DFT results

Fe migration by the vacancy mechanism in OsAl in Pm-3m (on Al's site, paired with a vacancy of Al) was studied in PBEsol on r2SCAN geometries (remark: the same calculation in r2SCAN missed its lab check), where its extrinsic diffusion activation energy (fixed vacancy concentration) equals 4.27 eV.

Within PBEsol on rescaled r2SCAN geometries, a free-standing (011̄2) slab, 0.42 nm thick, of Pt₂Al₃ in P3̄m1 (6-layer slab at 300 K, current in the [011̄1̄] direction) (remark: not checked against measurements) is found to have a Sharvin conductance per unit width of 2.80 G₀/nm, a specific ballistic conductance Gb/A of 0.514 ×10¹⁵ S/m², a ballistic conductance per unit area normalised by its bulk value of 1.15 and a CRTA conductivity divided by the bulk value at identical τ of 0.631.

Within r2SCAN with semicore states, an O atom (bonded to 3 In and 1 Zn at 2.01 to 2.24 Å) in amorphous 2:1:2 indium-gallium-zinc oxide (defect-free quenched configuration #6) (remark: such values missed their lab check; a learned potential made the glass; the sign means little, as η is near 1) is found to have a ¹⁷O C_Q of -2.33 MHz.

Within r2SCAN-D4//ωB97X-D3(BJ), the gas-phase dissociative ionization e⁻ + As(NMe2)2 → As(NMe2) + NMe2⁺ (rearranged) + 2 e⁻ (remark: not checked against measurements; a ground state's spin is unsure) is found to have a thermochemical reaction threshold ΔE(0 K) of 8.16 eV.

Within PBEsol ΔSCF on r2SCAN+rVV10 geometries, an F atom (in a molecule with no bond to the surface; bonded to Cl; accepting an H bond from O; one of 2 alike) of intact adsorbed ClF3 on SiO₂(101) (α-cristobalite, OSiMe3: 2.4 nm⁻², OH: 2.4 nm⁻²) (θ = 0.61 nm⁻²) (remark: its lab check passed, but had no case like this; one of several forms of this termination; at best metastable, as a reacted form is lower) is found to have a F 1s core-level binding energy (CLBE, from the surface's pre-adsorption vacuum level, aligned to one measured peak) of 690.21 eV.

Within RPBE//rev-vdW-DF2, the bond-breaking step O₃* → O₂* + oxygen adatom on ruthenium (0001) with a preadsorbed PF₃ density of 2.9 nm⁻² (lateral cell area: 1.02 nm²) (remark: not checked against measurements; an adsorbed state may be short-lived; only a state on top of the layer, and a chemisorbed one may have been missed; it may split as it lands) is found to have a ΔE_rxn (species adsorbed separately) of -5.28 eV.

the reaction Si3H8* → SiH3SiH2* + SiH3* on Si-terminated CoSi2(111) precovered with 9.0 Cl per nm² (1.12 nm² cell) was studied in rev-vdW-DF2 (remark: not checked against measurements; the surface itself rearranges; the layer rearranges into a higher form than its reference, and a lower one may exist; an adsorbed state may be short-lived; may include a further rebuilding of the surface), where its ΔE_rxn (species adsorbed separately) equals 1.31 eV.

Zr(NMe2)4 adsorbed on bare wurtzite ZnO(10-10) (non-dissociative adsorption, θ = 0.54 nm⁻²) was studied in r2SCAN+rVV10, where its net atoms-in-molecules (Bader) charge on the adsorbate equals 0.28 e and its adsorbate-induced shift of the vacuum level equals -0.84 eV.